Calculated properties

* In₂Al₂P₃Sb in R3m, no. 160: DFT (LDA) (remark: doubtful: it includes the strain energy of another functional's geometry) heat of formation -0.3 eV per atom
* HgZnSi₂O₆ in P3m1, no. 156: DFT-HSE06 (remark: doubtful: it includes the strain energy of another functional's geometry) heat of formation -1.4 eV per atom
* YMnNi₄ in F-43m, no. 216: DFT-PBEsol heat of formation -0.2 eV per atom
* BaBi in P-6m2: DFT (LDA) heat of formation -0.9 eV per atom
* Pb₃Si in Pmma, no. 51: WC (remark: doubtful: it includes the strain energy of another functional's geometry) heat of formation 0.4 eV per atom
* Ti₄InSnC₂ in P-6m2, no. 187: DFT-r2SCAN heat of formation -0.8 eV per atom
* In₅As₂P₂Sb in P1, no. 1, P1 atomic arrangement with 56% mixed pairs: MS1 (remark: doubtful: it includes the strain energy of another functional's geometry) heat of formation -0.2 eV per atom
* CoNiCl6 in P-31m: r2SCAN+rVV10 heat of formation -0.8 eV per atom